Q: What does rev-vdW-DF2 give for the band of the bend of CH bonded to two C and Mg (the 4th highest in wavenumber of 4 such; 3 modes per cell) at the reacting site after the step O-SiMe3* + MgCp2 → O-Mg(C5H5)* + Si(C5H5)Me3 (earlier: SiMe3(NMe2) binds at O-H and loses NMe2 as HNMe2) on hydroxylated α-cristobalite SiO2(101) (single silanols, 4.9 OH/nm²) (slab model with a cell area of 1.6 nm²) (remark: such values missed their lab check in r2SCAN+rVV10; the product may have lower forms)?
A: The intensity-weighted ⟨ν̃_harm⟩ is 759 cm^-1.